Rb4HfTe4 in I-42m, S substituting for Te, 1 in 16
functional: HSE06 hybrid DFT
substitution energy: -0.61 eV

BaIrP in No. 198, B atom occupying a P lattice site, 1 in 8
functional: DFT (PBEsol)
substitution energy: 2.79 eV

chalcopyrite zinc tin antimonide, In atom occupying a Sn lattice site, 1 in 8
functional: r2SCAN meta-GGA
substitution energy: -0.15 eV

Pt4In in C2/c, Zn substituting for In, 1 in 6
functional: DFT (PBEsol)
remark: doubtful: it relaxed to a cell whose proportions differ from the given one's by over 8%
substitution energy: 0.33 eV